DFT results

[RPBE on rescaled r²SCAN geometries] cubic Cu [#225], Mo_Cu-C_i pair, 108-site supercell, pair separation 4.09 Å, 1 common host neighbor, C coordinated by 6 Cu (remark: not checked against measurements): binding energy (positive if they attract) = 0.051 eV
[PBEsol on rescaled r²SCAN geometries] cubic Al [#225], O_i–P_Al defect pair, 3.18 Å pair in a 108-site cell, 2 host atoms common to both first shells, O–Al coordination number 4 (remark: not checked against measurements; takes r2SCAN's k-mesh correction, which is too large for this functional): binding energy (positive if they attract) = 0.094 eV
[rev-vdW-DF2 on r²SCAN+rVV10 geometries] lone hafnium atom on a free-standing one-layer 1H-MoS2 membrane with a top-side S vacancy dimer (remark: the same calculation in r2SCAN+rVV10 missed its lab check): binding energy (at its deepest site, against the free atom, positive if bound) = 6.64 eV, energy relative to the free atom (at the transition state for passing through) = -2.86 eV, energy relative to an adatom on the pristine sheet (at its deepest site) = -4.03 eV, energy relative to an adatom on the pristine sheet (at the transition state for passing through) = -0.25 eV
[RPBE on r²SCAN+rVV10 geometries] single Sb atom on free-standing graphene with a four-atom hole made by removing one C and the three atoms bonded to it, whose 6 rim atoms each carry one H (remark: the same calculation in r2SCAN+rVV10 missed its lab check): binding energy (at its deepest site, against the free atom, positive if bound) = 0.47 eV, energy relative to the free atom (at the transition state for passing through) = 0.95 eV, energy relative to an adatom on the pristine sheet (at its deepest site) = -0.55 eV, energy relative to an adatom on the pristine sheet (at the transition state for passing through) = 0.87 eV
[r²SCAN+rVV10] single In adatom on suspended monolayer 1H (trigonal prismatic) MoS2 with one Mo site occupied by Nb (remark: this method missed its lab check): binding energy (at its deepest site, against the free atom, positive if bound) = 3.29 eV, energy relative to the free atom (at the transition state for passing through) = 4.79 eV, energy relative to bulk In (at its deepest site) = -0.64 eV, energy relative to bulk In (at the transition state for passing through) = 7.43 eV, energy relative to an adatom on the pristine sheet (at its deepest site) = -1.89 eV, energy relative to an adatom on the pristine sheet (at the transition state for passing through) = 6.19 eV
[HSE06+rVV10 on r²SCAN+rVV10 geometries] single Ni adatom on free-standing pristine monolayer h-BN under 2% biaxial tensile strain (remark: the same calculation in r2SCAN+rVV10 missed its lab check): binding energy (at its deepest site, against the free atom, positive if bound) = 0.33 eV, energy relative to the free atom (at the transition state for passing through) = 4.89 eV
[RPBE on r²SCAN+rVV10 geometries] isolated W atom on unsupported graphene with a tetravacancy centred on one C site, its three neighbours also missing (remark: the same calculation in r2SCAN+rVV10 missed its lab check): binding energy (at its deepest site, against the free atom, positive if bound) = 5.16 eV, energy relative to an adatom on the pristine sheet (at its deepest site) = -5.11 eV
[RPBE on rev-vdW-DF2 geometries] one K atom on a free-standing pristine TaS2 monolayer with the trigonal prismatic 1H structure (remark: the same calculation in r2SCAN+rVV10 missed its lab check): binding energy (at its deepest site, against the free atom, positive if bound) = 3.00 eV, energy relative to the free atom (at the transition state for passing through) = 5.19 eV
[rev-vdW-DF2 on r²SCAN+rVV10 geometries] single Mg adatom on a free-standing h-BN monolayer containing a divacancy (remark: the same calculation in r2SCAN+rVV10 missed its lab check): binding energy (at its deepest site, against the free atom, positive if bound) = 5.31 eV, energy relative to the free atom (at the transition state for passing through) = -5.06 eV, energy relative to an adatom on the pristine sheet (at its deepest site) = -5.16 eV, energy relative to an adatom on the pristine sheet (at the transition state for passing through) = -4.91 eV
[r²SCAN+rVV10] one Ir atom on free-standing monolayer InSe with one Se vacancy in the upper face (remark: this method missed its lab check): binding energy (at its deepest site, against the free atom, positive if bound) = 7.22 eV, energy relative to the free atom (at the transition state for passing through) = -3.70 eV, energy relative to bulk Ir (at its deepest site) = 0.37 eV, energy relative to bulk Ir (at the transition state for passing through) = 3.88 eV
[r²SCAN+rVV10] lone Hf atom on a substrate-free h-BN monolayer having a single vacancy at an N site (remark: this method missed its lab check; a lower state that displaces an atom of the sheet isn't counted): binding energy (at its deepest site, against the free atom, positive if bound) = 3.82 eV, energy relative to bulk Hf (at its deepest site) = 2.87 eV, energy relative to an adatom on the pristine sheet (at its deepest site) = -2.96 eV
[r²SCAN+rVV10] W adatom on free-standing 1H-MoS2 monolayer with a θ = 21.8° 5-7 tilt GB featuring Mo-Mo bonds (remark: this method missed its lab check): binding energy (at its deepest site, against the free atom, positive if bound) = 6.57 eV, energy relative to the free atom (at the transition state for passing through) = -5.91 eV, energy relative to bulk W (at its deepest site) = 1.79 eV, energy relative to bulk W (at the transition state for passing through) = 2.45 eV, energy relative to an adatom on the pristine sheet (at its deepest site) = -4.65 eV, energy relative to an adatom on the pristine sheet (at the transition state for passing through) = -3.98 eV
[RPBE on r²SCAN+rVV10 geometries] one Sc atom on free-standing monolayer 1T-PtSe2 with one Se vacancy in the upper face (remark: the same calculation in r2SCAN+rVV10 missed its lab check; a lower state that displaces an atom of the sheet isn't counted): binding energy (at its deepest site, against the free atom, positive if bound) = 5.18 eV, energy relative to an adatom on the pristine sheet (at its deepest site) = -1.64 eV
[r²SCAN+rVV10] single Sb atom on freestanding 1T-ZrS2 monolayer with two S vacancies at nearest sites on opposite faces (remark: this method missed its lab check; may not be converged; the empty opening is metastable): binding energy (at its deepest site, against the free atom, positive if bound) = 3.94 eV, energy relative to the free atom (at the transition state for passing through) = -2.04 eV, energy relative to bulk Sb (at its deepest site) = -1.15 eV, energy relative to bulk Sb (at the transition state for passing through) = 0.75 eV, energy relative to an adatom on the pristine sheet (at its deepest site) = -3.55 eV, energy relative to an adatom on the pristine sheet (at the transition state for passing through) = -1.65 eV
[rev-vdW-DF2 on r²SCAN+rVV10 geometries] Pd adatom on free-standing 1H-MoSe2 monolayer with a MoSe_3 vacancy cut from the upper face, one Mo removed with three of its Se neighbours (remark: the same calculation in r2SCAN+rVV10 missed its lab check): binding energy (at its deepest site, against the free atom, positive if bound) = 4.54 eV, energy relative to the free atom (at the transition state for passing through) = -4.04 eV, energy relative to an adatom on the pristine sheet (at its deepest site) = -2.37 eV, energy relative to an adatom on the pristine sheet (at the transition state for passing through) = -1.87 eV
[rev-vdW-DF2 on r²SCAN+rVV10 geometries] one Al atom on free-standing pristine monolayer 1T-HfS2 (remark: the same calculation in r2SCAN+rVV10 missed its lab check): binding energy (at its deepest site, against the free atom, positive if bound) = 2.48 eV
[HSE06+rVV10 on r²SCAN+rVV10 geometries] one Pt atom on a free-standing pristine MoS2 monolayer with the trigonal prismatic 1H structure (remark: the same calculation in r2SCAN+rVV10 missed its lab check): binding energy (at its deepest site, against the free atom, positive if bound) = 2.88 eV, energy relative to the free atom (at the transition state for passing through) = 1.31 eV
[HSE06+rVV10 on r²SCAN+rVV10 geometries] one Cu atom on a perfect, vacancy-free 1T-PtSe2 ML sheet (freestanding) (remark: the same calculation in r2SCAN+rVV10 missed its lab check): binding energy (at its deepest site, against the free atom, positive if bound) = 1.75 eV, energy relative to the free atom (at the transition state for passing through) = -0.19 eV
[rev-vdW-DF2 on r²SCAN+rVV10 geometries] one Li atom on free-standing graphene with a Stone-Wales defect (remark: the same calculation in r2SCAN+rVV10 missed its lab check): binding energy (at its deepest site, against the free atom, positive if bound) = 1.69 eV, energy relative to the free atom (at the transition state for passing through) = 1.60 eV, energy relative to an adatom on the pristine sheet (at its deepest site) = -0.38 eV, energy relative to an adatom on the pristine sheet (at the transition state for passing through) = 2.91 eV
[rev-vdW-DF2 on r²SCAN+rVV10 geometries] one V atom on a free-standing pristine MoSe2 monolayer with the trigonal prismatic 1H structure (remark: the same calculation in r2SCAN+rVV10 missed its lab check): binding energy (at its deepest site, against the free atom, positive if bound) = 2.77 eV